Simulation summary

[PBE] hexagonal TaSi2(0001) surface, 8.8 Å thick film: specific surface energy = 2.34 J/m2